DFT results

formula	symmetry	functional	vibrational free energy (50 K) [meV/atom]	vibrational free energy (100 K) [meV/atom]	vibrational free energy (200 K) [meV/atom]	vibrational free energy (298 K) [meV/atom]	vibrational free energy (600 K) [meV/atom]	vibrational free energy (1000 K) [meV/atom]
Mg₂TeSe	Cm	r2SCAN+rVV10	32	27	6	-26	-165	-408